Calculated properties

With scalar-relativistic ωB97M-V, we obtain for an isolated pair of neutral Li and Mg atoms (lowest electronic state found, spin-unrestricted) (remark: unlike r2SCAN's) a number of excess majority-spin electrons at a distance of 0.07 Å of 1, a number of excess majority-spin electrons at a distance of 0.1 Å of 1, a number of excess majority-spin electrons at a distance of 0.125 Å of 1 and a number of excess majority-spin electrons at a distance of 0.15 Å of 1.
Calculations on a surface Hf atom (bonded to 6 O, and to F of the adsorbate; 1.3 Å below the adsorbate-free surface's top heavy atom; one of 2 alike) beside intact adsorbed WF6 on bare monoclinic HfO2(-111) (coverage 0.76 per nm²) with r2SCAN on r2SCAN+rVV10 geometries (remark: at best metastable, as a reacted form is lower) yield a ground-state Bader charge of Hf of 2.68 e, a Bader charge on core-ionised Hf, counting the hole's positive charge of 2.83 e and a difference between the highest and lowest initial-state Hf 4f7/2 shifts of like atoms of 0.17 eV.
With PBEsol (partly with r2SCAN force constants) + T-matrix and Boltzmann transport, we obtain for Au incorporated on the Si sublattice (Au_Si) in β-Si3N4 (charge -3, Au relaxed off the site, no free-carrier scattering, 1e20 defects/cm³) (remark: the same calculation in r2SCAN missed its lab check on dopants that give free carriers; the defect's scattering is probably a little low; this method makes the pure crystal's conductivity far too high) a κL (⊥ c, 300 K) of 27.1 W m-1 K-1 and a κL ∥ c at room temperature of 49.6 W m-1 K-1.
With transition-state theory on optB88-vdW//r2SCAN+rVV10, we obtain for MoF6 adsorbed on a full inhibitor layer of butylphosphonic acid (bound by BuPO3H2 + OH* → PC4H10O3* + H2O; 3.4 per nm²), less one molecule per cell, on non-crystalline SiO2 with 4.1 surface OH groups per square nanometer (1.45 nm² cell, gas at 10 Pa) (remark: not checked against measurements; one patch of a glass that a learned potential made; the slab has a lower form; with estimated vibrations) a log10(equilibrium coverage) of the molecularly adsorbed species at 400 °C, as a fraction of sites and with reactions neglected of -6.1.
With ωB97X-D3(BJ), we obtain for the addition reaction RuO4 + H2 → RuH(O)3(OH) in the gas phase a molar activation entropy from infinitely separated reactants along the singlet reaction path at 1 bar and 298 K of -100.6 J/(mol K) and a zero-point energy of the singlet transition state relative to the separated reactants of 9.3 kJ/mol.
With RPBE + dilute-defect thermodynamics, we obtain for a Mo-site vacancy (V_Mo) in Al8Mo3 (#12) (the 2a Mo site, cell with β = 101°) (remark: not checked against measurements) an effective E_f of the defect in stoichiometric material at low T of 1.54 eV.
With transition-state theory on rev-vdW-DF2//r2SCAN+rVV10, we obtain for the reaction Ru(EtCp)2 → Ru(EtCp)* + EtCp* (Ru(EtCp)2 = bis(ethylcyclopentadienyl)ruthenium) at a full inhibitor layer of pyrrole (bound by pyrrole → C4H4N* + ½ H2; 4.0 per nm²) on bare Cu(111) surface (1.48 nm² cell, gas at 10 Pa) (remark: not checked against measurements; from a constrained structure, not a true saddle; the final products' energy is unknown; the inhibitors move aside, over an unknown barrier; with estimated vibrations) a log10 of the net rate per site in s⁻¹ at 150 °C, for this reaction in the absence of competing ones of -37.2, a log10 of the net rate per site in s⁻¹ at 250 °C, for this reaction in the absence of competing ones of -30.2 and a log10 of the net rate per site in s⁻¹ at 350 °C, for this reaction in the absence of competing ones of -25.4.
With r2SCAN+rVV10, we obtain for a free-standing Hf0.5Zr0.5O2 slab (parent phase: polar orthorhombic Pca21, orientation: (011), cation layers: 7) (polar axis c, Hf and Zr in alternate planes, bare) (remark: not checked against measurements; it may have no barrier to the lower form; only metastable; the k-mesh can miss a band edge) a depth of the bulk conduction band minimum below the vacuum level of the positive polar face of 0.89 eV and an electron affinity from the bulk CBM at the negative polar surface of 2.71 eV.
Calculations on W incorporated on the B sublattice (W_B) in cubic BN with HSE yield a highest stable defect charge state of 2 e and a lowest value of q among the stable charge states of -1 e.
With r2SCAN + T-matrix and Boltzmann transport, we obtain for Mg incorporated on the Zn sublattice (Mg_Zn) in wurtzite ZnO (neutral, 1e20 defects/cm³) (remark: this method missed its lab check) a κL (⊥ c, 300 K) of 41.8 W m-1 K-1 and a κL ∥ c at room temperature of 46.1 W m-1 K-1.
Calculations on the OH⁻-induced splitting of the Si–N bond of the water-solvated silicon nitride cluster Si(OH)3-NHSiH3 (3 further explicit waters, etchant at 1 mol/L, associative path) with r2SCAN-D4/SMD//B3LYP-D4 (remark: this method missed its lab check) yield a Gibbs free energy of the reactant complex relative to the separated reactants at 25 °C of -16.8 kJ/mol, a ΔG of TS1 for Si-O bond formation at 25 °C with respect to the separate reactants of 33.4 kJ/mol, a Gibbs free energy at 25 °C of adduct intermediate Int1 referenced to the infinitely separated reactants of 11.7 kJ/mol, a G_rel of the 2nd TS (H transfer, 25 °C, reference: reactants at infinite separation) of 35.6 kJ/mol, a free energy of intermediate 2 (an adduct) with respect to the isolated reactants at 25 °C of 27.7 kJ/mol and a free energy of the third transition state (Si-N bond breaking) with respect to the isolated reactants at 25 °C of 25.6 kJ/mol.
With r2SCAN+rVV10, we obtain for a reorganized amorphous Ta2O5 surface with OH termination after HF adsorption to a coverage of 0.8 nm⁻² (1.27 nm² cell) (remark: one patch of a glass that a learned potential made) an initial mean Bader charge of surface O later bonded to 1 added H of -1.17 e, an average Bader charge on surface O atoms with 1 added H, after surface modification of -1.25 e, a mean O–Ta back-bond length before modification, for back bonds that stay intact, surface O bonded to 1 of the added H of 1.948 Å and a mean d(O–Ta) of intact back bonds, post-modification, surface O with 1 added H of 2.100 Å.